Simulation summary

[r2SCAN] CoFePt2 in I4/mmm, #139: net magnetic moment = 1.50 μB per atom
[PBEsol] B12Hg2Sc7 in P-3m1, #164: formation energy = -0.81 eV per atom
[r²SCAN+rVV10] InGeAsO6 in P-31c: density-of-states mass of the electrons = 0.25 mₑ, density-of-states mass of the holes = 13.10 mₑ, electrons' least distance to the next band, among the states near their edge = 2.38 eV, electron mass in the lightest direction = 0.25 mₑ, electron mass in the heaviest direction = 0.27 mₑ, distance from the electrons' edge to the other spin's = 0.00 eV
[r²SCAN+rVV10] Rb2Se3Te in P21/c, #14: bulk modulus = 14 GPa
[r2SCAN] NaGa2HfSiN5 in Pm: volume = 11.6 Å³ per atom
[r²SCAN+rVV10] S5TeW3 in Pm, #6: net magnetic moment = 0.00 μB per atom
[r2SCAN] Ti3Cr2Si3 in Cmcm: net magnetic moment = 0.00 μB per atom
[the study of a defect (r²SCAN, against HSE06's band edges)] silica (SiO2) in C2/c, #15, interstitial Cu: defect's formation energy in mid-gap, under the growth that favours it = 2.94 eV, mid-gap cost of interstitial Cu from its element = 2.94 eV